monoclinic HfO2, nearest-neighbor N(i)–Sn(Hf) pair | HSE06 hybrid DFT (remark: shallow levels aren't counted) | lower limit of the stable charge-state range -3 e